First-principles data

tetragonal Zr2AgIn (#123); DFT-PBEsol; V/N: 20.2 Å^3/atom
TiMo3S2Se6 (P3m1), -1.5% biaxial strain in the (0001) plane; GFN1-xTB (tight binding) (remark: doubtful: it relaxed to a cell whose proportions differ from the given one's by over 8%); E_strain: 4.126 meV atom⁻¹; mean biaxial stress (tension positive): -2.389 GPa
delafossite PdCoO2, +0.8% (10-10) biaxial strain; PET-OMat-S (machine-learned potential); E_strain: 1.652 meV atom⁻¹; mean biaxial stress (tension positive): 3.192 GPa
monoclinic Ti2Pt2S3Se5 (#6), [001] axis strained uniaxially by +1.5%; rVV10; calculated Eg: 0.00 eV
cubic Sn6SiO8 (#216), +2.25% shear, axes [110] and [001]; hybrid DFT (HSE06); calculated minimum direct energy gap: 2.709 eV
tetragonal ZrCu6Al (#123); rMS-RPBEl; enthalpy of formation: -0.08 eV atom⁻¹
rhombohedral Al3ScO6 (#148); GW (G₀W₀@HSE06); calculated Eg: 7.31 eV
cubic MgScRuCu (#216); DFT-PBEsol; electron-phonon resistivity at 300 K: 14.0 μΩ-cm